Calculated properties

| crystal | symmetry | system | theory | remark | result |
|---|---|---|---|---|---|
| Ga2Ni3Tm | P6/mmm | - | DFT-r2SCAN | - | ρ 9.33 g cm⁻³; formation energy ΔEcp relative to the most competing phases 10 meV atom⁻¹; DOS at the Fermi level 0.44 per eV per atom |
| AgPt4 | I4/m | - | DFT-r2SCAN | - | ΔHf 0.02 eV per atom |
| Ti4O5 | I4/m | (001) face | DFT-r2SCAN | - | work function Φ 2.01 eV |
| BiPd6Sb | Pmma | - | the RPA on formation and cohesion (on r²SCAN's orbitals) | - | formation energy in the random phase approximation -0.36 eV per atom; E_coh (RPA) 3.70 eV per atom |
| ScO | Fm-3m | - | DFT-r2SCAN | - | mean atomic volume 11.0 Å³/atom |
| Pt16Y15YbP16 | Fmm2 | - | DFT-r2SCAN | the magnetic order is undecided | site magnetic moment (max.) 0.34 μ_B; magnetisation μ0M 0.00 T; magnitude of the spin polarization at the Fermi level 0.00 % |
| PbSe2 | I4/mcm | - | r²SCAN+rVV10 | - | contribution of {001} to the surface area of the equilibrium crystal shape (ECS) 1.5 % |
| Ta3Ba4LiO12 | Im-3m | - | DFT-r2SCAN | - | shear modulus G 90 GPa; Young's modulus (Y) 220 GPa |
| V2Sb | Pmmn | - | DFT-r2SCAN | - | ΔHf -0.23 eV per atom |
| ThMn4Cu3O12 | Im-3 | (310) face | DFT-r2SCAN | - | surface formation energy 1.42 J m-2 |
| AgHgBr3 | C2/m | (130) surface | r²SCAN+D4 | perhaps lowered by a distortion | surface formation energy 0.15 J m-2 |
| Tl2MnGeTe4 | I-42m | - | DFT-r2SCAN | - | incompressibility 24 GPa |